Ag3 Ga2 Zn3 (space group C2/m) was studied in LDA, where its average DOS within approximately ±0.2 eV of the Fermi level equals 0.273 states/eV per atom. Within r2SCAN+D3(BJ), P substituting for S in CsAcS2 (space group R-3m) (1 in 14) is found to have a ΔE_sub of 3.60 eV. Mo3 N6 W2 Zr1 (space group P312) was studied in PBEsol, where its volume equals 10.2 Å^3/atom. Within PBEsol, a (110) slab of Cu1 Hf1 Pd1 (about 7 Å thick, with Zn for the outermost Cu) is found to have a vacuum work function of 4.56 eV. Within r²SCAN, a neutral Ti vacancy (next to 2 Al, 2 Mo and 8 Ti) in Ti4MoAl3 (space group Cm) (32-atom cell) is found to have an average DOS within approximately ±0.4 eV of the Fermi level of 0.847 states/eV per atom. Within PBEsol+DMFT, a neutral Fe-on-Hf antisite (Fe(Hf)) in Al1 Fe2 Hf1 (space group P4/mmm) (32-atom cell) is found to have a maximum dynamically screened moment of a d shell in the paramagnetic state of 2.150 μ_B and a maximum short-time (τ = 0) d-shell moment of 2.512 μ_B. ordered ZrTe₁.₂₅S₀.₇₅ (space group Cm) was studied in r2SCAN+D3(BJ), where its ρ equals 5.337 g/cc, its mean nearest-neighbour distance equals 2.701 Å, its unit-cell parameter a equals 27.14 Å, its b-axis lattice constant equals 3.850 Å, its c-axis length equals 6.656 Å and its cell angle beta (conventional cell) equals 100.5 degrees. Ag4 Cu2 O8 Zn1 (space group I4/mmm) was studied in GAM, where its average DOS within approximately ±0.4 eV of the Fermi level equals 0.508 states/eV per atom. As1 Ca1 Mg1 Sb1 Sr1 (space group Cmc2₁) was studied in BLYP, where its hole effective mass (harmonic mean over directions) equals 0.559 mₑ. Within optB88-vdW, the (100) surface of Nb3Si2 (space group P4/mbm) (10.1 Å film) is found to have a vacuum work function of 4.61 eV. Co6 Ga5 Hf1 (space group Cmmm) was studied in HSE06, where its average DOS within approximately ±0.4 eV of the Fermi level equals 0.351 states/eV per atom, its spin polarisation near the Fermi level equals -29.48 % and its largest atomic spin magnetic moment equals 1.236 μ_B. Within HSE06, Pd incorporated on the Mo sublattice (Pd(Mo)) (6-fold site) in B2 Mo3 (space group P4/mbm) (1 in 18) is found to have a ΔE_sub of 1.72 eV.